DFT results

r2SCAN meta-GGA predicts that TmOsB4 (space group Pbam, orthorhombic) has a nearest-neighbour spacing d(B–B) of 1.72 Å, a first-neighbor distance r(Os–B) of 2.24 Å and a first-neighbor distance r(Tm–B) of 2.62 Å.
r2SCAN+rVV10 gives Pb4SeBr6 (space group Imm2, orthorhombic) a first-neighbor distance r(Pb–Se) of 2.81 Å and a first-neighbor distance r(Pb–Br) of 3.03 Å.
r2SCAN meta-GGA predicts that Ag2PdF6 (space group P4_2/mnm, tetragonal) has a first-neighbor distance r(Pd–F) of 1.95 Å and a first-neighbor distance r(Ag–F) of 2.30 Å.
r2SCAN meta-GGA predicts that Y3Mn2Fe7 (space group R-3m, rhombohedral) has a nearest-neighbour spacing d(Fe–Fe) of 2.56 Å, a first-neighbor distance r(Mn–Fe) of 2.57 Å, a first-neighbor distance r(Y–Fe) of 2.99 Å and a first-neighbor distance r(Y–Mn) of 3.02 Å.
r2SCAN+rVV10 predicts that C35H30BrFN4O4 (space group P1, triclinic) has a first-neighbor distance r(H–N) of 1.02 Å, a first-neighbor distance r(C–H) of 1.08 Å, a first-neighbor distance r(C–O) of 1.22 Å, a first-neighbor distance r(C–N) of 1.29 Å, a nearest-neighbour spacing d(C–C) of 1.38 Å and a first-neighbor distance r(C–F) of 1.39 Å.
r2SCAN+U gives CoCrO3 (space group R-3, rhombohedral) a first-neighbor distance r(Co–O) of 1.91 Å and a first-neighbor distance r(Cr–O) of 1.95 Å.
r2SCAN+rVV10 predicts that TiSnSe3 (space group P2_1/m, monoclinic) has a first-neighbor distance r(Ti–Se) of 2.55 Å and a first-neighbor distance r(Sn–Se) of 2.69 Å.
r2SCAN meta-GGA predicts that Ag4TeO5 (space group I4/m, tetragonal) has a first-neighbor distance r(Te–O) of 1.93 Å and a first-neighbor distance r(Ag–O) of 2.31 Å.
r2SCAN+U gives AgPuRuO6 (space group C2/c) a first-neighbor distance r(Ru–O) of 1.87 Å, a first-neighbor distance r(Pu–O) of 1.96 Å and a first-neighbor distance r(Ag–O) of 2.15 Å.
r2SCAN meta-GGA gives SrAg(CO3)2 (space group C2/c, monoclinic) a first-neighbor distance r(C–O) of 1.27 Å, a first-neighbor distance r(Ag–O) of 2.15 Å and a first-neighbor distance r(Sr–O) of 2.43 Å.
r2SCAN meta-GGA predicts that La3Rh2IrSn3 (space group P-62m, hexagonal) has a first-neighbor distance r(Ir–Sn) of 2.81 Å, a first-neighbor distance r(Rh–Sn) of 2.90 Å and a first-neighbor distance r(La–Rh) of 3.10 Å.
r2SCAN meta-GGA predicts that HfMnGe (space group P-62m, hexagonal) has a first-neighbor distance r(Mn–Ge) of 2.52 Å and a first-neighbor distance r(Hf–Ge) of 2.78 Å.